Simulation summary

cubic titanium carbide (TiC) in Fm-3m, #225, gold-on-carbon substitution (Au_C)
functional: optB86b-vdW on r²SCAN geometries
remark: not checked against measurements
solution energy of Au relative to bulk Au and diamond: 4.80 eV

WSi2 in I4/mmm, Co on Si's site, rich limits set by the pure elements or spontaneous vacancies, ignoring other compounds
functional: RPBE on r²SCAN geometries
remark: not checked against measurements; may not be converged with the cell's size; the lone guest isn't fully relaxed
E_sol(Co), W-rich, μ_Co = E_bulk(Co): 1.25 eV
E_sol(Co), Si-rich, μ_Co = E_bulk(Co): 1.71 eV

organosilicate glass (SiCOH) with one methyl group to each Si (modelled as Si22C22O33H66), one NH3 molecule, at one cell's lowest site, centred 2.28 Å from the nearest atom of the undisturbed glass, closest contact H to H 2.31 Å
functional: r²SCAN+rVV10
remark: not checked against measurements; the glass is a bond-switching model
binding energy of the dissolved species in the host (free gas as zero, negative if bound): -0.43 eV
ZPE correction to the solution energy: 0.06 eV

additional sodium atom in an a-C:H matrix with 36 atomic percent hydrogen, net charge 0, mean of per-cell minimum-energy sites
functional: DD-PBE0 on r²SCAN geometries
remark: not checked against measurements; the glass is a bond-switching model
solution energy relative to a free sodium atom: -0.28 eV

hexagonal tantalum nitride (TaN) in P-6m2, #187, aluminum-on-tantalum substitution (Al_Ta)
functional: optB86b-vdW on r²SCAN geometries
remark: not checked against measurements
defect formation energy of dissolved Al, chemical potentials fixed by bulk Al and bulk Ta: 2.49 eV

cubic purple plague (AuAl2) in Fm-3m, #225, Cl at a vacancy trap on the Au sublattice, Cl coordination: 8 Al, incl. E_f(V_Au) vs. elemental Au, Cl source: HCl, H2 released
functional: RPBE on rescaled r²SCAN geometries
remark: not checked against measurements; it has a very soft mode at the vacancy, so its vibrations are rough
ZPE-corrected solution energy (ZPE from r2SCAN): 3.69 eV

TiSi in Pnma, O trapped at a vacancy of Si, O next to 5 Ti, including the vacancy's formation, O taken from H2O with release of H2, removed Si referred to the pure element
functional: RPBE on rescaled r²SCAN geometries
remark: not checked against measurements
solution energy without ZPE correction: 1.13 eV
ZPE-corrected solution energy (ZPE from r2SCAN): 0.91 eV

amorphous SiO2, one HF molecule, at one cell's lowest site, centred 2.58 Å from the nearest atom of the undisturbed glass, closest contact H to O 1.67 Å
functional: r²SCAN+rVV10
remark: not checked against measurements; a learned potential made the glass
binding energy of the dissolved species in the host (free gas as zero, negative if bound): -0.48 eV
ZPE correction to the solution energy: 0.07 eV

cubic ruthenium monosilicide (RuSi) in Pm-3m, #221, H at a vacancy trap on the Ru sublattice, H coordinated by 1 Ru and 4 Si, vacancy formation energy included, H referenced to H2 gas and removed Ru to elemental Ru
functional: PBEsol on rescaled r²SCAN geometries
remark: not checked against measurements
solution energy without ZPE correction: 2.69 eV
ZPE-corrected solution energy (ZPE from r2SCAN): 2.76 eV

interstitial Zn in amorphous Al2O3, charge q = +2, E_F − E_VBM = E_g/2, mean of the per-cell minimum-energy sites
functional: DD-PBE0 on r²SCAN geometries
remark: not checked against measurements; a learned potential made the glass
solution energy relative to a free zinc atom: -1.63 eV

orthorhombic titanium disilicide (TiSi2) in Fddd, #70, Cl at a vacancy trap on the Ti sublattice, 4 Ti and 6 Si neighbouring Cl, after migration of one Si from its own sublattice to that of Ti, energy to create the vacancy included, Cl supplied by HCl liberating H2, Ti removed to a pure Ti reservoir
functional: r2SCAN
remark: not checked against measurements
solution energy without ZPE correction: 5.91 eV
zero-point-corrected energy of solution ΔE_sol: 5.90 eV

H-containing amorphous SiBCN (8 at.% H, simulated as Si28B24N54C8H10), one CH4 molecule, energetically preferred site in one glass model, centered 2.84 Å from the nearest atom of the unperturbed network, closest approach H–H at 2.43 Å
functional: PBE0-D3(BJ) on r²SCAN+rVV10 geometries
remark: not checked against measurements; the glass is a bond-switching model; for the intact gas, which may also react with the glass
binding energy of the dissolved species in the host (free gas as zero, negative if bound): -0.41 eV

hexagonal pentatitanium trisilicide (Ti5Si3) in P63/mcm, #193, zinc-on-titanium substitution (Zn_Ti), most stable of the symmetry-inequivalent sites, chemical-potential limits from the pure elements or the onset of spontaneous vacancies, other compounds neglected
functional: r2SCAN
remark: not checked against measurements
E_sol(Zn), Ti-rich, μ_Zn = E_bulk(Zn): 1.83 eV
E_sol(Zn), Si-rich, μ_Zn = E_bulk(Zn): 0.53 eV

cubic ruthenium aluminide (RuAl) in Pm-3m, #221, P at a vacancy trap on the Ru sublattice, P coordinated by 7 Ru and 4 Al, one Al displaced from its site onto the Ru sublattice, vacancy formation energy included, P referenced to P2 gas and removed Ru to elemental Ru
functional: RPBE on rescaled r²SCAN geometries
remark: not checked against measurements
solution energy without ZPE correction: -0.69 eV
ZPE-corrected solution energy (ZPE from r2SCAN): -0.66 eV

hexagonal tantalum disilicide (TaSi2) in P6222, #180, magnesium at an interstitial site (Mg_i)
functional: PBEsol on r²SCAN geometries
remark: not checked against measurements; it pushes an atom of Si off its site
solution energy of Mg relative to bulk Mg: 5.34 eV

orthorhombic nickel monosilicide (NiSi) in Pnma, #62, helium at an interstitial site (He_i), lowest-energy site, He coordinated by 4 Si and 6 Ni, relative to He gas
functional: RPBE on rescaled r²SCAN geometries
remark: not checked against measurements
solution energy without ZPE correction: 3.82 eV
ZPE-corrected solution energy (ZPE from r2SCAN): 3.95 eV

an extra Bi atom in amorphous SiO2, charge +1, Fermi level at mid-gap, mean over cells' lowest sites
functional: r2SCAN
remark: not checked against measurements; a learned potential made the glass
solution energy relative to bulk Bi: 2.60 eV
solution energy relative to a free bismuth atom: 0.32 eV

BPSG with an atomic ratio B:P:Si = 3:2:14 (modeled as Si28B6P4O75), one Xe atom, energetically preferred site in one glass model, centered 2.95 Å from the nearest atom of the unperturbed network, closest approach Xe–O at 3.20 Å
functional: PBE0-D3(BJ) on r²SCAN+rVV10 geometries
remark: not checked against measurements; the glass is a bond-switching model
binding energy of the dissolved species in the host (free gas as zero, negative if bound): -0.13 eV

cubic iron (Fe) in Im-3m, #229, carbon at an interstitial site (C_i), FM order, most stable configuration, 6 Fe around C, C from CH4 decomposition with H2 evolution
functional: r²SCAN on rescaled RPBE geometries
remark: the same calculation in RPBE missed its lab check on heats of solution; this functional tends to overestimate metals' moments
solution energy without ZPE correction: 1.84 eV
E_sol incl. RPBE ZPE: 1.28 eV

interstitial Cu in amorphous GeO2, charge q = -1, E_F − E_VBM = E_g/2, mean of the per-cell minimum-energy sites
functional: r2SCAN
remark: not checked against measurements; a learned potential made the glass
solution energy relative to bulk Cu: 2.66 eV
solution energy relative to a free copper atom: -1.24 eV

cubic gold (Au) in Fm-3m, #225, vacancy-trapped oxygen, relative to the vacancy-free host, O adjacent to 3 Au, H2O as O source and H2 as by-product
functional: PBEsol on rescaled r²SCAN geometries
remark: not checked against measurements
solution energy without ZPE correction: 4.00 eV
ZPE-corrected solution energy (ZPE from r2SCAN): 3.75 eV

cubic cobalt aluminide (CoAl) in Pm-3m, #221, F at a vacancy trap on the Co sublattice, F coordinated by 1 Co and 4 Al, vacancy formation energy included, F referenced to F2 gas and removed Co to elemental Co
functional: RPBE on rescaled r²SCAN geometries
remark: not checked against measurements; run without spin, though r2SCAN would give the crystal moments
solution energy without ZPE correction: -0.09 eV
ZPE-corrected solution energy (ZPE from r2SCAN): -0.08 eV

tetragonal titanium trialuminide (TiAl3) in I4/mmm, #139, F at a vacancy trap on the Ti sublattice, F coordination: 3 Al, incl. E_f(V_Ti) vs. elemental Ti, F source: HF, H2 released
functional: RPBE on rescaled r²SCAN geometries
remark: not checked against measurements
solution energy without ZPE correction: 2.52 eV
ZPE-corrected solution energy (ZPE from r2SCAN): 2.45 eV

silicon (amorphous, hydrogenated, 10 at.% H, cell formula H12Si108), one CO2 molecule, energetically preferred site in one glass model, centered 2.16 Å from the nearest atom of the unperturbed network, closest approach C–H at 2.29 Å
functional: r²SCAN+rVV10
remark: not checked against measurements; a learned potential made the glass; for the intact gas, which may also react with the glass
binding energy of the dissolved species in the host (free gas as zero, negative if bound): -0.13 eV
ZPE correction to the solution energy: 0.02 eV

interstitial Pb in amorphous SiO2, charge q = +1, E_F − E_VBM = E_g/2, mean of the per-cell minimum-energy sites
functional: HSE06 on r²SCAN geometries
remark: not checked against measurements; a learned potential made the glass
solution energy relative to a free lead atom: -1.21 eV

hexagonal Ta5N6 in P63/mcm, #193, aluminum at an interstitial site (Al_i)
functional: PBEsol on r²SCAN geometries
remark: not checked against measurements
solution energy of Al relative to bulk Al: 0.61 eV

interstitial Sb in amorphous Si3N4, charge q = +3, E_F − E_VBM = E_g/2, mean of the per-cell minimum-energy sites
functional: DD-PBE0 on r²SCAN geometries
remark: not checked against measurements; a learned potential made the glass; the guest binds to a flaw of the glass in some cells
solution energy relative to a free antimony atom: 2.11 eV

interstitial Cu in amorphous TiN, starting positions at the largest voids, after relaxation, mean over sites
functional: RPBE on r²SCAN geometries
remark: not checked against measurements; a learned potential made the glass; the glass settled further at some sites
solution energy relative to bulk Cu: 1.36 eV

hexagonal hafnium diboride (HfB2) in P6/mmm, #191, ruthenium at an interstitial site (Ru_i)
functional: PBEsol on r²SCAN geometries
remark: not checked against measurements; may not be converged with the cell's size; it pushes an atom of B off its site
solution energy of Ru relative to bulk Ru: 9.80 eV

one excess Na atom in methyl-terminated silicate glass (SiCOH) having 2 methyl groups per 3 Si atoms, charge q = +1, E_F − E_VBM = E_g/2, mean of the per-cell minimum-energy sites
functional: DD-PBE0 on r²SCAN geometries
remark: not checked against measurements; the glass is a bond-switching model
solution energy relative to a free sodium atom: -2.92 eV

cubic iridium (Ir) in Fm-3m, #225, vacancy-trapped sulfur, relative to the vacancy-free host, S adjacent to 8 Ir, H2S as S source and H2 as by-product
functional: RPBE on rescaled r²SCAN geometries
remark: not checked against measurements
solution energy without ZPE correction: 2.69 eV
ZPE-corrected solution energy (ZPE from r2SCAN): 2.60 eV

an extra Ge atom in amorphous Ru50Ta50, relaxed from the largest voids, mean over sites
functional: r2SCAN
remark: not checked against measurements; a learned potential made the glass
solution energy relative to bulk Ge: -0.38 eV
saddle-point energy of the lowest-barrier hop relative to bulk Ge: 0.94 eV